First-principles data

PET-OMat-S (machine-learned potential) gives a Pb dopant on a Fe site (Pb_{Fe}) (site 2 of 2) in RbKFe2Se4 (C2) (sublattice concentration 1/8) a ΔE_sub of 0.54 eV. TM predicts that a (10-11) slab of Nb3N2 (R-3c) (8.7 Å thin film) has an E_vac − EF of 3.35 eV. HSE predicts that a (010) slab of ScNbO4 (scandium niobate) (C2/c) (15.7 Å thin film) (remark: doubtful: the cells may differ in a second way, such as a distortion that only some of them made, so their differences needn't come from the stated change) has a VBM depth below vacuum of 7.77 eV. optPBE-vdW gives Ta2MoN3 (Pmc21) a near-Fermi-level density of states (DOS, window half-width ≈ 0.4 eV) of 0.427 states/eV per atom.